{"compound": "hydroxylated monoclinic ZrO₂ (1̄11) facet with 4.5 μ-OH groups per nm²", "system": "surface O atom (bonded to 2 H and Zr; donating an H bond to S; 0.4 Å above the adsorbate-free surface's top heavy atom) beside reacted PhSH (split into C6H5S (on Zr) and H (on O)), surface concentration Γ = 0.75 nm⁻²", "method": "r2SCAN on r2SCAN+rVV10 geometries", "remark": "other products may be lower", "net Bader charge of the oxygen atom in the ground state [e]": -1.33, "Bader charge on core-ionised O, counting the hole's positive charge [e]": -0.87}
{"compound": "α-quartz SiO2(10-10) with 7.6 vicinal silanols per nm²", "system": "surface O atom (bonded to 2 Si; 1.1 Å below the surface's top heavy atom; one of 5 alike)", "method": "r2SCAN on r2SCAN+rVV10 geometries", "net Bader charge of the oxygen atom in the ground state [e]": -1.62, "Bader charge on core-ionised O, counting the hole's positive charge [e]": -0.90}
{"compound": "indium gallium zinc oxide InGaZnO₄", "space_group": "P2/m", "system": "antisite indium on the zinc sublattice (In_Zn), Ga and Zn ordered in rows, charge +1, atom: O with 4 In at 2.06 to 2.19 Å, 2.1 Å from the defect", "method": "r²SCAN", "net Bader charge on O in the ground state [e]": -1.28, "change in O Bader charge relative to the perfect crystal [e]": 0.00}
{"compound": "monoclinic HfO2(010) between TiN(001) electrodes with 3.7 more O per nm²", "system": "O atom (bonded to 1 Ti at 2.08 Å and 3 Hf at 2.19 to 2.25 Å; 2.8 Å from the defect's centre; 2.1 Å into the monoclinic HfO2(010) from the electrode's outer plane) at an O vacancy (2.0 Å into the monoclinic HfO2(010) from the electrode's outer plane) in a stack", "method": "r²SCAN", "remark": "one small model of the interface; includes a wider rearrangement of the stack; atoms move off their sites; the defect has rebonded away from its first site", "ground-state net Bader charge on the oxygen atom [e]": -1.37, "electron gain on the core-hole atom in bands within about 1 eV of the Fermi level": -0.01}
{"compound": "CoSi₂(111) (bare, Si-Co-Si termination)", "system": "O atom (bonded to C; O-C 1.18 Å) of intact adsorbed CoCp(CO)2, surface concentration Γ = 0.91 nm⁻²", "method": "r2SCAN on r2SCAN+rVV10 geometries", "remark": "partly dissociated, with a bond stretched by over 18%", "net Bader charge of the oxygen atom in the ground state [e]": -1.17, "Bader charge on core-ionised O, counting the hole's positive charge [e]": -0.76, "Bader electrons gained by the adsorbate upon core-hole creation (overestimates the charge transfer)": 0.88}
{"compound": "monoclinic HfO2", "space_group": "P21/c", "system": "P on O's site, charge +1, on the O site with 3 Hf at 2.04 to 2.14 Å", "method": "r²SCAN", "average Bader charge of 3 O atoms 2.9 Å from the defect center [e]": -1.33, "Q_O (Bader, single atom at r = 3.0 Å from the defect centre) [e]": -1.35, "Q_Hf (Bader, single atom at r = 3.2 Å from the defect centre) [e]": 2.57, "average Bader charge of 2 O atoms 3.3 Å from the defect center [e]": -1.33, "Q_O (Bader, single atom at r = 3.4 Å from the defect centre) [e]": -1.28, "Q_O (Bader, single atom at r = 3.8 Å from the defect centre) [e]": -1.34}
{"compound": "ordered Hf₀.₅Zr₀.₅O₂", "space_group": "Pc", "system": "hydrogen-vacancy pair (Hᵢ–V_Zr), polar orthorhombic, layer-by-layer Hf/Zr ordering on (001), defect charge -1", "method": "r²SCAN", "average Bader charge of 2 O atoms 3.7 Å from the defect center [e]": -1.33, "Q_Hf (Bader, single atom at r = 4.0 Å from the defect centre) [e]": 2.66}
{"compound": "bare (0001)-oriented ruthenium surface", "system": "O atom (bonded to C, and to 2 Ru of the surface) of intact adsorbed MeCHO, surface concentration Γ = 0.99 nm⁻²", "method": "r2SCAN on r2SCAN+rVV10 geometries", "remark": "at best metastable, as a reacted form is lower", "net Bader charge of the oxygen atom in the ground state [e]": -1.05, "Bader charge on core-ionised O, counting the hole's positive charge [e]": -0.72, "Bader electrons gained by the adsorbate upon core-hole creation (overestimates the charge transfer)": 0.76}
{"compound": "Ir(111) slab with a p(2×2) array of O adatoms in threefold fcc positions (¼ monolayer)", "system": "surface O atom (bonded to H, and to Si of the adsorbate; 1.7 Å above the adsorbate-free surface's top heavy atom) beside reacted SiH3(NiPr2) (split into C6H14NSi (on Ir and O), 2 × H (on Ir) and OH (with O from the slab, with no bond to the surface)), surface concentration Γ = 0.98 nm⁻²", "method": "r2SCAN on r2SCAN+rVV10 geometries", "remark": "other products may be lower", "net Bader charge of the oxygen atom in the ground state [e]": -1.45, "Bader charge on core-ionised O, counting the hole's positive charge [e]": -0.93}
{"compound": "Si(100)-(2×1):H,OH with one of each on every dimer and all OH along the same edge of the row", "system": "O atom (in a molecule with no bond to the surface; bonded to H and C; accepting an H bond from O, donating an H bond to O) of intact adsorbed EtOH, surface concentration Γ = 0.85 nm⁻²", "method": "r2SCAN on r2SCAN+rVV10 geometries", "net Bader charge of the oxygen atom in the ground state [e]": -1.21, "Bader charge on core-ionised O, counting the hole's positive charge [e]": -0.76, "Bader electrons gained by the adsorbate upon core-hole creation (overestimates the charge transfer)": 0.13}
{"compound": "sapphire (Al₂O₃)", "system": "phosphorus-on-aluminum substitution (P_Al), charge 0, atom: O with 1 P at 1.73 Å and 3 Al at 1.88 to 2.18 Å, 1.7 Å from the defect", "method": "r²SCAN", "net Bader charge on O in the ground state [e]": -1.61, "change in O Bader charge relative to the perfect crystal [e]": 0.06}
{"compound": "zircon-type HfSiO₄", "system": "hydrogen-vacancy pair (Hᵢ–V_Si), in the q = -3 charge state", "method": "r²SCAN", "Q_O (Bader, single atom at r = 3.7 Å from the defect centre) [e]": -1.49, "Q_Hf (Bader, single atom at r = 3.8 Å from the defect centre) [e]": 2.67}
{"compound": "bare (110)-oriented molybdenum surface", "system": "O atom (bonded to H and C, and to Mo of the surface) of intact adsorbed HCOOH, surface concentration Γ = 0.89 nm⁻²", "method": "r2SCAN on r2SCAN+rVV10 geometries", "net Bader charge of the oxygen atom in the ground state [e]": -1.22, "Bader charge on core-ionised O, counting the hole's positive charge [e]": -0.81, "Bader electrons gained by the adsorbate upon core-hole creation (overestimates the charge transfer)": 0.56}
{"compound": "amorphous SiO₂ film with W(110) top and bottom electrodes and 1.8 × 10¹⁴ cm⁻² of extra oxygen", "system": "O atom (bonded to 3 W at 2.00 to 2.12 Å; 1.1 Å outside the electrode's outer plane) in a stack", "method": "r²SCAN", "remark": "one small model of the interface; the stack has a lower, rebuilt form", "ground-state net Bader charge on the oxygen atom [e]": -1.16}
{"compound": "bixbyite In₂O₃", "space_group": "Ia3̄", "system": "vacancy-hafnium pair (V_In–Hf_In), defect charge -2, sites: In (6 × O at 2.18 Å) and In (6 × O at 2.13–2.23 Å)", "method": "r²SCAN", "Q_O (Bader, single atom at r = 3.1 Å from the defect centre) [e]": -1.25, "Q_O (Bader, single atom at r = 3.2 Å from the defect centre) [e]": -1.32, "Q_O (Bader, single atom at r = 3.7 Å from the defect centre) [e]": -1.32, "average Bader charge of 2 O atoms 3.9 Å from the defect center [e]": -1.25, "average Bader charge of 2 In atoms 4.4 Å from the defect center [e]": 1.93, "Q_In (Bader, single atom at r = 5.0 Å from the defect centre) [e]": 1.93}
{"compound": "hexagonal La2O3", "space_group": "P-3m1", "system": "interstitial H next to interstitial H, charge +2, on the O site with 4 La at 2.37 to 2.45 Å, atom: O with 1 H at 0.99 Å, 6 La at 2.64 to 3.05 Å and 1 O at 2.68 Å, 1.0 Å from the defect", "method": "r²SCAN", "net Bader charge on O in the ground state [e]": -1.42, "change in O Bader charge relative to the perfect crystal [e]": 0.02}